Computed values

According to CCSD(T)//ωB97X-D3(BJ), the gas-phase dissociative electron attachment e⁻ + ZnH(OMe) → ZnH⁻ + OCH3 (remark: not checked against measurements) has a thermochemical threshold energy at 0 K of 3.03 eV.
According to B2GP-PLYP-D3(BJ)//ωB97X-D3(BJ), the gas-phase ion-pair formation e⁻ + Sn(NEtMe)4 → Sn(NEtMe)3⁻ + NEtMe⁺ (rearranged) + e⁻ (remark: not checked against measurements) has a thermochemical threshold energy at 0 K of 5.34 eV.
At the RPBE + transition-state theory with r2SCAN vibrations level, V_Si in yttrium monosilicide (Cmcm) (remark: the same calculation in r2SCAN missed its lab check on diffusion in compounds; a lower path may exist) shows a log10 of the defect's own diffusion coefficient in cm²/s at 300 °C (along a) of -34.0.
According to scalar-relativistic r2SCAN, an isolated neutral He–Ga atom pair (pair energy minus the sum of the isolated-atom energies, lowest state found) (remark: not checked against measurements) has an interaction energy (1.3 Å apart) of 3.885 eV, an interaction energy (1.4 Å apart) of 2.728 eV, an interaction energy (1.5 Å apart) of 1.950 eV, an interaction energy (1.6 Å apart) of 1.413 eV, an interaction energy (1.8 Å apart) of 0.759 eV and an interaction energy (2 Å apart) of 0.413 eV.